First-principles data

| Formula | Case | Functional | Remark | Distance from La to its nearest atom [Å] |
|---|---|---|---|---|
| single La impurity in OSG (SiCOH) with a CH3/Si ratio of 1 | charge state +1, averaged over the lowest-energy site in each cell | DFT-r2SCAN | this method missed its lab check; the glass is a bond-switching model | 2.16 |
| additional lanthanum atom in the amorphous SiO₂ matrix | charge state +1, averaged over the lowest-energy site in each cell | DFT-r2SCAN | this method missed its lab check; a learned potential made the glass | 2.11 |
| interstitial La in OSG (SiCOH) (a quarter of bridging linkages CH₂) | charge state +3, averaged over the lowest-energy site in each cell | DFT-r2SCAN | this method missed its lab check; the glass is a bond-switching model | 2.45 |
| interstitial metal atom, La, in organosilicate low-k dielectric (SiCOH) with [CH3]/[Si] = 2/3 | charge state +2, averaged over the lowest-energy site in each cell | DFT-r2SCAN | this method missed its lab check; the glass is a bond-switching model | 2.52 |